DFT results

[r2SCAN+rVV10] lead europium bromide (PbEuBr4) (R-3m, #166): Pb 6s PDOS at EF (states/eV/Pb atom) = 0.00, Pb 6p PDOS at EF (states/eV/Pb atom) = 0.018, Eu 5d PDOS at EF (states/eV/Eu atom) = 0.002, Eu 4f PDOS at EF (states/eV/Eu atom) = 0.66, Br 4p PDOS at EF (states/eV/Br atom) = 0.003
[DFT-r2SCAN] La2Pd2Cu (Immm): La 5d PDOS at EF (states/eV/La atom) = 1.14, La 4f PDOS at EF (states/eV/La atom) = 0.097, Pd 4d PDOS at EF (states/eV/Pd atom) = 0.18, Cu 3d PDOS at EF (states/eV/Cu atom) = 0.11
[DFT-r2SCAN] Sc2Ni2Ag intermetallic (P4/mbm, #127): Sc 3d PDOS at EF (states/eV/Sc atom) = 0.92, Ni 3d PDOS at EF (states/eV/Ni atom) = 0.37, Ag 4d PDOS at EF (states/eV/Ag atom) = 0.047
[r2SCAN+rVV10] BaSr3Pt (Cmc21): Ba 5d PDOS at EF (states/eV/Ba atom) = 0.93, Sr 4d PDOS at EF (states/eV/Sr atom) = 0.47, Pt 5d PDOS at EF (states/eV/Pt atom) = 0.041
[DFT-r2SCAN] Hf3Ni2CuZn3 (P-62m): Hf 5d PDOS at EF (states/eV/Hf atom) = 0.96, Ni 3d PDOS at EF (states/eV/Ni atom) = 0.36, Cu 3d PDOS at EF (states/eV/Cu atom) = 0.10, Zn 3d PDOS at EF (states/eV/Zn atom) = 0.014
[DFT-r2SCAN] Na3Ba7Pd2 intermetallic (Cmmm, #65): Ba 5d PDOS at EF (states/eV/Ba atom) = 0.85, Pd 4d PDOS at EF (states/eV/Pd atom) = 0.043
[DFT-r2SCAN] ReGa4 intermetallic (Im-3m, #229): Re 5d PDOS at EF (states/eV/Re atom) = 0.52, Ga 4s PDOS at EF (states/eV/Ga atom) = 0.009, Ga 4p PDOS at EF (states/eV/Ga atom) = 0.30
[DFT-r2SCAN] TiV2Ga intermetallic (Cmcm, #63): Ti 3d PDOS at EF (states/eV/Ti atom) = 1.38, V 3d PDOS at EF (states/eV/V atom) = 0.95, Ga 4s PDOS at EF (states/eV/Ga atom) = 0.013, Ga 4p PDOS at EF (states/eV/Ga atom) = 0.25
[r2SCAN+rVV10] GaSnBi2 intermetallic (P4/mmm, #123): Ga 4s PDOS at EF (states/eV/Ga atom) = 0.11, Ga 4p PDOS at EF (states/eV/Ga atom) = 0.22, Sn 5s PDOS at EF (states/eV/Sn atom) = 0.081, Sn 5p PDOS at EF (states/eV/Sn atom) = 0.51, Bi 6s PDOS at EF (states/eV/Bi atom) = 0.040, Bi 6p PDOS at EF (states/eV/Bi atom) = 0.51
[DFT-r2SCAN] plutonium platinum hydride (PuPtH6) (R-3m, #166): Pu 6d PDOS at EF (states/eV/Pu atom) = 0.13, Pu 5f PDOS at EF (states/eV/Pu atom) = 1.59, Pt 5d PDOS at EF (states/eV/Pt atom) = 0.077, H 1s PDOS at EF (states/eV/H atom) = 0.015
[DFT-r2SCAN] Ti7Al (Fm-3m): Ti 3d PDOS at EF (states/eV/Ti atom) = 1.15, Al 3p PDOS at EF (states/eV/Al atom) = 0.17
[DFT-r2SCAN] NiAu2Zn intermetallic (P4mm, #99): Ni 3d PDOS at EF (states/eV/Ni atom) = 0.77, Au 5d PDOS at EF (states/eV/Au atom) = 0.091, Zn 3d PDOS at EF (states/eV/Zn atom) = 0.010
[DFT-r2SCAN] ScTaMn4 intermetallic (R3m, #160): Sc 3d PDOS at EF (states/eV/Sc atom) = 0.34, Ta 5d PDOS at EF (states/eV/Ta atom) = 0.61, Mn 3d PDOS at EF (states/eV/Mn atom) = 0.43
[DFT-r2SCAN] HfIr3Zn2 intermetallic (Cmmm, #65): Hf 5d PDOS at EF (states/eV/Hf atom) = 0.12, Ir 5d PDOS at EF (states/eV/Ir atom) = 0.24, Zn 3d PDOS at EF (states/eV/Zn atom) = 0.011
[DFT-r2SCAN] nickel hafnium sulfide (NiHf3S6) (R-3, #148): Ni 3d PDOS at EF (states/eV/Ni atom) = 1.09, Hf 5d PDOS at EF (states/eV/Hf atom) = 0.39, S 3p PDOS at EF (states/eV/S atom) = 0.080
[DFT-r2SCAN] ScVSn intermetallic (P4/nmm, #129): Sc 3d PDOS at EF (states/eV/Sc atom) = 0.92, V 3d PDOS at EF (states/eV/V atom) = 1.26, Sn 5s PDOS at EF (states/eV/Sn atom) = 0.009, Sn 5p PDOS at EF (states/eV/Sn atom) = 0.18
[r2SCAN+rVV10] actinium nickel selenide (Ac2Ni2Se) (R-3m, #166): Ac 6d PDOS at EF (states/eV/Ac atom) = 0.58, Ac 5f PDOS at EF (states/eV/Ac atom) = 0.078, Ni 3d PDOS at EF (states/eV/Ni atom) = 1.13, Se 4p PDOS at EF (states/eV/Se atom) = 0.074
[DFT-r2SCAN] CaCe2RhPt2Pb3 (Amm2, #38): Ca 3d PDOS at EF (states/eV/Ca atom) = 0.24, Ce 5d PDOS at EF (states/eV/Ce atom) = 0.51, Ce 4f PDOS at EF (states/eV/Ce atom) = 2.09, Rh 4d PDOS at EF (states/eV/Rh atom) = 0.27, Pt 5d PDOS at EF (states/eV/Pt atom) = 0.10, Pb 6s PDOS at EF (states/eV/Pb atom) = 0.014
[DFT-r2SCAN] Rh7Zn intermetallic (Fm-3m, #225): Rh 4d PDOS at EF (states/eV/Rh atom) = 1.08, Zn 3d PDOS at EF (states/eV/Zn atom) = 0.016
[r2SCAN+rVV10] indium telluride (In11Te16) (P-4m2, #115): In 5s PDOS at EF (states/eV/In atom) = 0.13, In 5p PDOS at EF (states/eV/In atom) = 0.059, Te 5s PDOS at EF (states/eV/Te atom) = 0.013, Te 5p PDOS at EF (states/eV/Te atom) = 0.11
[DFT-r2SCAN] ordered MgRh2Sn0.5Ge0.5 (P4/mmm, #123): Rh 4d PDOS at EF (states/eV/Rh atom) = 0.52, Sn 5s PDOS at EF (states/eV/Sn atom) = 0.018, Sn 5p PDOS at EF (states/eV/Sn atom) = 0.32, Ge 4s PDOS at EF (states/eV/Ge atom) = 0.032, Ge 4p PDOS at EF (states/eV/Ge atom) = 0.30
[DFT-r2SCAN] Mg7Zn2In2 intermetallic (C2/m, #12): Zn 3d PDOS at EF (states/eV/Zn atom) = 0.007, In 5s PDOS at EF (states/eV/In atom) = 0.11, In 5p PDOS at EF (states/eV/In atom) = 0.50
[r2SCAN+rVV10] CdI2-type hafnium ditelluride: Hf 5d PDOS at EF (states/eV/Hf atom) = 0.21, Te 5s PDOS at EF (states/eV/Te atom) = 0.002, Te 5p PDOS at EF (states/eV/Te atom) = 0.072
[DFT-r2SCAN] CaYGa3 intermetallic (Cmcm, #63): Ca 3d PDOS at EF (states/eV/Ca atom) = 0.42, Y 4d PDOS at EF (states/eV/Y atom) = 0.96, Ga 4s PDOS at EF (states/eV/Ga atom) = 0.015, Ga 4p PDOS at EF (states/eV/Ga atom) = 0.44